When beta′-AgZn [Pm-3m] is calculated with DFT (PBE) (remark: doubtful), the density of states within about 0.4 eV of the Fermi energy is 0.230 states/eV per atom.
We ran optB88-vdW on As substituting for S (next to 3 Ta) in TaWS4 [P-6m2] (1 in 16) and found that its density of states within about 0.4 eV of the Fermi energy is 0.368 states/eV per atom.
We ran DFT (PBE) on the point defect Va_{Co}^{0} in B2 CoFe (32-atom supercell) (remark: doubtful) and found that its density of states within about 0.4 eV of the Fermi energy is 0.602 states/eV per atom and its spin polarisation near the Fermi level is -50.64 %.
We ran SCAN on Ti2HfCN2 [P3m1] and found that its density of states within about 0.4 eV of the Fermi energy is 0.337 states/eV per atom.
We ran r2SCAN meta-GGA on N substituting for C (next to 2 Ta and 4 Zr) in ZrTa2C3 [Pmmn] (8.33% N) and found that its density of states within about 0.4 eV of the Fermi energy is 0.269 states/eV per atom.
When zinc-blende GaBi [F-43m] is calculated with WC, the density of states within about 0.4 eV of the Fermi energy is 0.158 states/eV per atom.
We ran DFT (PBEsol) on a sheet of YI and found that its density of states within about 0.4 eV of the Fermi energy is 1.077 states/eV per atom.
When the point defect Va_{Nb}^{0} in 211 MAX phase Nb2AlC (32-atom supercell) is calculated with r2SCAN meta-GGA, the density of states within about 0.4 eV of the Fermi energy is 0.367 states/eV per atom.
We ran r2SCAN meta-GGA on Li3Sb [Pm-3m] and found that its density of states within about 0.4 eV of the Fermi energy is 0.395 states/eV per atom.
When L12 LaPb3 [Pm-3m] is calculated with vdW-DF, the density of states within about 0.4 eV of the Fermi energy is 0.632 states/eV per atom.
We ran optB88-vdW on Sc4Ir7Si6 [Im-3m] and found that its density of states within about 0.4 eV of the Fermi energy is 0.437 states/eV per atom.
When the point defect La_{Sr} in SrGa2Al2 [C2/m] (dopant: La, 16.7%) is calculated with DFT (PBEsol), the density of states within about 0.4 eV of the Fermi energy is 0.295 states/eV per atom.